First-principles data

Crystal & Case & Method & Remark & Result \\
\hline
amorphous InGaZnO4 & H atom (neighbours Zn at 1.58 Å (which has 3 O), Zn at 1.74 Å (4 O); nearest O at 2.48 and 2.63 Å) at interstitial H (charge -1; as H on metal; nearest metals Zn at 1.6 Å, Zn at 1.7 Å, Zn at 3.0 Å, Ga at 3.1 Å and Zn at 3.2 Å) & r²SCAN & such values missed their lab check, which had only other elements; a learned potential made the glass; usually not the lowest form at this charge & ²H NMR quadrupolar coupling parameter C_Q 0.078 MHz; quadrupole asymmetry parameter η 0.27 \\
α-cristobalite SiO$_2$(101) with a single-silanol density of 4.9 × 10^14 cm⁻² & etch step (*O)3Si(OH) + HF(g) → (*O)2SiF(OH) + *OH (HF breaking the Si-O back bond, with a neighbouring group of the surface as the proton's relay), surface unit cell of 1.63 nm² & HSE06-D3(BJ)//r2SCAN+rVV10 & not checked against measurements & reactant adsorption energy before reaction (negative means binding) -0.67 eV; reaction energy from the separated reactants to the product 0.28 eV; product energy relative to the isolated reactants, at the most favourable site found -0.34 eV \\